compound; space group; theory; result; measured
Cu1 In3 Se5; P1; DD-r²SCANH with spin-orbit coupling; calculated band gap Eg 1.19 eV; Cu1 In3 Se5 (ordered vacancy compound): band gap 1.21 eV
B3AsSe2; P-3m1; r²SCAN+rVV10; ΔHf -0.14 eV atom⁻¹; -